crystal & space group & theory & electron MFP at 300 K [nm] \\
\hline
titanium molybdenum hydride TiMoH4 & P4/mmm, No. 123 & phonons alone in PBEsol, at 300 K & 4.6 \\
Li-Zn-Al compound Li4ZnAl3 & P-4m2, No. 115 & phonons alone in PBEsol, at 300 K & 24.6 \\
Zr-Ti-In compound Zr2TiIn & P4/mmm, No. 123 & phonons alone in PBEsol, at 300 K & 3.7 \\
zirconium molybdenum antimonide Zr6MoSb2 & P-62m, No. 189 & phonons alone in r2SCAN, at 300 K & 2.1 \\
Zr3Re3SiP2 & P-62m, No. 189 & phonons alone in PBEsol, at 300 K & 7.2 \\
Sr-Zn-Al compound SrZn2Al2 & I4/mmm, No. 139 & phonons alone in PBEsol, at 300 K & 13.0 \\
D022 NbAl3 & - & phonons alone in PBEsol, at 300 K & 42.2 \\
NbRe & Pm-3m & phonons alone in PBEsol, at 300 K & 41.8 \\
strontium palladium silicide SrPdSi & P213, No. 198 & phonons alone in PBEsol, at 300 K & 13.4 \\
LaAu5 & F-43m & phonons alone in PBEsol, at 300 K & 4.3 \\
BaCu2GeAs & I4mm, No. 107 & phonons alone in PBEsol, at 300 K & 6.2 \\
Ta-Cr-Os compound Ta2CrOs & Fm-3m, No. 225 & phonons alone in PBEsol, at 300 K & 30.4 \\